Simulation summary

According to DFT-r2SCAN, B at a Σ3(110) twist GB in bcc Mo (solute coverage of one atom per 0.84 nm²) (remark: not checked against measurements) has a free-surface segregation energy from an interstitial site in bulk Mo (negative if bound) (solute at its most stable site on either fracture surface) of -1.71 eV.